[DFT-HSE06] Pd3S2 (palladium sulfide) (R32): calculated VBM–CBM gap = 0.00 eV
[DFT-HSE06] Ba2CuCl6 (P21/c): calculated VBM–CBM gap = 2.88 eV
[DFT-HSE06] C9H14BrN (P21): calculated VBM–CBM gap = 5.10 eV
[DFT-HSE06] BaSrSi (barium strontium silicide) (Pnma): calculated VBM–CBM gap = 0.34 eV
[r2SCAN+rVV10] Rb4CuSb2Cl12 (C2/m): calculated VBM–CBM gap = 0.00 eV [measured: Rb4CuSb2Cl12 (phase not stated): band gap 0.9 eV]
[DFT-HSE06] LiPaVO5 (lithium protactinium vanadium oxide) (C2/c): calculated VBM–CBM gap = 2.25 eV
[DFT-HSE06] NO2F (nitryl fluoride) (P21/c): calculated VBM–CBM gap = 6.47 eV
[DFT-r2SCAN] YNiIr intermetallic (Imma): calculated VBM–CBM gap = 0.00 eV